LAK gives Pb substituting for Al (site 2 of 4) in Al8As7Sb (C2) (1 in 16) a computed maximum gap around the Fermi energy of 0.880 eV and a computed E_gap (HOMO-LUMO) of 0.263 eV.